DFT results

At the HSE06 hybrid DFT level, Ti3Co2Ge4 (C2/m) (remark: doubtful: it includes the strain energy of another functional's geometry) shows a ΔHf of -0.4 eV per atom.
According to HSE06 hybrid DFT, LaPd3Sn (Imma) has a ΔHf of -0.9 eV per atom.
According to MACE-MPA-0 (machine-learned potential), ordered Ni2Ge0.5Si0.5 (Pmn21) has a ΔHf of -0.4 eV per atom.
According to PET-OMat-S (machine-learned potential), SnPbS2 (P-3m1) has a ΔHf of -0.5 eV per atom.